We ran derived from AMSET without the carriers' screening of phonons (r2SCAN's bands fitted to HSE06's, with spin-orbit coupling), and from the phonons' Boltzmann equation (r2SCAN) on Sn3RhCo3Ge3Te6 (space group R3, #146) and found that its peak figure of merit with electrons at 300 K for the calculated lattice is 0.16.

When In6Cd4Sb12Te (space group I-43m, #217) (temperature: 300) is calculated with derived from AMSET without the carriers' screening of phonons (r2SCAN's bands fitted to HSE06's, with spin-orbit coupling), and from the phonons' Boltzmann equation (r2SCAN), the peak figure of merit with electrons at 300 K for the calculated lattice is 0.20.

We ran derived from AMSET without the carriers' screening of phonons (r2SCAN's bands fitted to HSE06's, with spin-orbit coupling), and from the phonons' Boltzmann equation (r2SCAN) on InNaSb3As (space group Pnma, #62) (temperature: 300) and found that its peak figure of merit with electrons at 300 K for the calculated lattice is 0.24.

When Hg3Ca3Sb4 (space group I-43d, #220) (temperature: 300, bands: hse06, carriers: electrons, doping: 19) is calculated with derived from AMSET without the carriers' screening of phonons (r2SCAN's bands fitted to HSE06's, with spin-orbit coupling), and from the phonons' Boltzmann equation (r2SCAN), the peak figure of merit with electrons at 300 K for the calculated lattice is 1.64.

When InCsSb4 (space group Pnma, #62) (temperature: 300) is calculated with derived from AMSET without the carriers' screening of phonons (r2SCAN's bands fitted to HSE06's, with spin-orbit coupling), and from the phonons' Boltzmann equation (r2SCAN), the peak figure of merit with electrons at 300 K for the calculated lattice is 0.18.

When Co4Ge3Sb6Te3 (space group R-3, #148) (temperature: 300) is calculated with derived from AMSET without the carriers' screening of phonons (r2SCAN's bands fitted to HSE06's, with spin-orbit coupling), and from the phonons' Boltzmann equation (r2SCAN), the peak figure of merit with electrons at 300 K for the calculated lattice is 0.31.

We ran derived from AMSET without the carriers' screening of phonons (r2SCAN's bands fitted to HSE06's, with spin-orbit coupling), and from the phonons' Boltzmann equation (r2SCAN) on diindium trisulfide (In2S3) (space group P3_112, #151) (temperature: 300) and found that its peak figure of merit with electrons at 300 K for the calculated lattice is 0.10.

When GaInCuAgTe4 (space group I-4, #82) is calculated with derived from AMSET without the carriers' screening of phonons (r2SCAN's bands fitted to HSE06's, with spin-orbit coupling), and from the phonons' Boltzmann equation (r2SCAN+rVV10), the peak figure of merit with electrons at 300 K for the calculated lattice is 0.05.

When Bi2TeS2 (space group R3m) is calculated with derived from AMSET without the carriers' screening of phonons (r2SCAN's bands fitted to HSE06's, with spin-orbit coupling), and from the phonons' Boltzmann equation (r2SCAN+rVV10), the peak figure of merit with electrons at 300 K for the calculated lattice is 0.04.

We ran derived from AMSET without the carriers' screening of phonons (r2SCAN's bands fitted to HSE06's, with spin-orbit coupling), and from the phonons' Boltzmann equation (r2SCAN+rVV10) on InAuZn2Te4 (space group Pc, #7) (temperature: 300) and found that its peak figure of merit with electrons at 300 K for the calculated lattice is 0.16.

When MgAs2Te2Se2 (space group Pnma, #62) is calculated with derived from AMSET without the carriers' screening of phonons (r2SCAN's bands fitted to HSE06's, with spin-orbit coupling), and from the phonons' Boltzmann equation (r2SCAN+rVV10), the peak figure of merit with electrons at 300 K for the calculated lattice is 0.19.

We ran derived from AMSET without the carriers' screening of phonons (r2SCAN's bands fitted to HSE06's, with spin-orbit coupling), and from the phonons' Boltzmann equation (r2SCAN+rVV10) on MgHgTe2 (space group R3m) and found that its peak figure of merit with electrons at 300 K for the calculated lattice is 0.05.